Computed values

* Ag at the [1$\bar{1}$0]-tilt Σ11 (113) symmetric grain boundary in fcc Ir, solute coverage 1.17 atoms/nm²: RPBE (remark: the same calculation in r2SCAN missed its lab check) lowest segregation energy E$_{seg}$,min with respect to the most stable solute site in bulk Ir (negative if bound) -0.43 eV